{"formula": "Sb₂SeTe₂", "sg": "P-1", "case": "2D sheet, thickness 1 layer", "xc": "r2SCAN+D4+SOC", "remark": "doubtful: it includes the strain energy of another functional's geometry", "formation energy per atom [eV per atom]": -0.1}
{"formula": "MoCr4", "sg": "I4/m", "case": "(101) surface, 10.6 Å film", "xc": "BEEF-vdW", "remark": "doubtful: it includes the strain energy of another functional's geometry", "surface energy σ [J/m2]": 3.4}
{"formula": "Ag2InGaSe2Te2", "sg": "C2", "xc": "DFT-LDA", "calculated HOMO-LUMO gap [eV]": 0.090}
{"formula": "IrPt", "sg": "R-3m", "case": "(10-11) face, slab thickness = 9.5 Å", "xc": "r2SCAN meta-GGA", "surface energy σ [J/m2]": 2.2}
{"formula": "Cu₄MnTe₄", "sg": "I-42m", "case": "(001) face, slab thickness = 5.9 Å", "xc": "r2SCAN meta-GGA", "DOS within ~0.2 eV of E_F [states/eV per atom]": 0.568, "spin polarization near the Fermi level [%]": 25.88, "highest spin magnetic moment among all atomic sites [μ_B]": 3.960}
{"formula": "InNi₂Zr₂", "sg": "Cmmm", "case": "(110) face, slab thickness = 7.5 Å", "xc": "DFT-LDA", "work function [eV]": 3.9}
{"formula": "CoIr₂Ru", "sg": "Cm", "xc": "HSE06 hybrid DFT", "magnetic moment [μ_B/atom]": 0.8}
{"formula": "IrPdSi", "sg": "F-43m", "xc": "HSE06 hybrid DFT", "DOS within ~0.4 eV of E_F [states/eV per atom]": 0.303}
{"formula": "Cu₅Rh", "sg": "R32", "case": "neutral vacant Cu site (next to 9 Cu and 3 Rh), Cu-rich environment, 24 atoms per supercell", "xc": "HSE06 hybrid DFT", "remark": "doubtful: it includes the strain energy of another functional's geometry", "ΔE_f [eV]": 1.3}
{"formula": "AsCaCu₄Sb", "sg": "Cmmm", "xc": "r2SCAN meta-GGA", "DOS within ~0.4 eV of E_F [states/eV per atom]": 0.216, "mixing enthalpy with respect to P42/mnm CaCu₄Sb₂ and P42/mnm CaCu₄As₂ [meV atom⁻¹]": 12.69}
{"formula": "CuNbRu₂Ta₂", "sg": "P4mm", "case": "(110) face, slab thickness = 6.4 Å", "xc": "DFT (PBEsol)", "surface energy σ [J/m2]": 2.4}
{"formula": "CoNi₂Ru₃Si₄", "sg": "P2/m", "xc": "r2SCAN meta-GGA", "DOS within ~0.4 eV of E_F [states/eV per atom]": 0.645}